Formula  Symmetry  System  Functional  Calculated electronic band gap [eV]  measured
AlGa2Sb3  P3m1  -  PBEsol+D3(BJ)  0.48  -
B2Br8Mg  P-3m1  under an applied pressure of 4 GPa  HSE06@PBE  2.63  -
Ga3LaPd2  P6/mmm  -  WC  0.00  -
cubic Laves phase Al2Sc  -  (001)-plane biaxial strain: +3%  WC  0.00  unstrained Al2Sc (C15 (Cu2Mg type), Fd-3m): band gap 0 eV (a metal, no gap)